Computed values

Q: What does transition-state theory on HSE06-D3(BJ)//r2SCAN+rVV10 give for the etch step (*Si)SiH2F + HF(g) → *SiH + SiH2F2(g) (HF breaking the last Si-Si back bond) on Si(111) whose top-layer Si atoms each carry one H (periodic surface cell, 1.15 nm² in area) (remark: r2SCAN+rVV10 missed its lab check on barriers)?
A: The log10 of the rate per empty site in s⁻¹ for gas-phase reactant at 1 Torr crossing the barrier at 25 °C is -18.0, the log10 of the rate per empty site in s⁻¹ for gas-phase reactant at 1 Torr crossing the barrier at 250 °C is -9.3, the log10 of the rate per empty site in s⁻¹ for gas-phase reactant at 1 Torr crossing the barrier at 600 °C is -4.5, the base-10 logarithm of the forward rate constant in s⁻¹ at 25 °C, with the adsorbed state as the initial state is -12.8 and the base-10 logarithm of the forward rate constant in s⁻¹ at 250 °C, with the adsorbed state as the initial state is -2.4.